DFT results

At the r2SCAN with spin–orbit coupling level, TaN (I4$_{1}$md, no. 109) (remark: The undoped crystal's own electrons and holes change the coefficient by 10 μV/K or more up to 10¹⁸ per cm³ at 600 K and up to 10¹⁹ at 900 K, and the second set's often at heavier doping and lower temperature too. Those values hang on the gap, and on giving electrons and holes the same relaxation time. r2SCAN usually makes a gap too narrow. HSE06 gives these bands a gap of 0.75 eV) shows an undoped electrical conductivity over relaxation time along the a axis at room temperature of 0.00011 ×10¹⁸ per Ω m s, an undoped electrical conductivity over relaxation time along the a axis at 600 K of 0.053 ×10¹⁸ per Ω m s, an undoped electrical conductivity over relaxation time along the a axis at 900 K of 0.55 ×10¹⁸ per Ω m s, a c-axis electrical conductivity per relaxation time σ/τ of the undoped material at room temperature of 6.7e-05 ×10¹⁸ per Ω m s, a c-axis electrical conductivity per relaxation time σ/τ of the undoped material at 600 K of 0.031 ×10¹⁸ per Ω m s and a c-axis electrical conductivity per relaxation time σ/τ of the undoped material at 900 K of 0.32 ×10¹⁸ per Ω m s.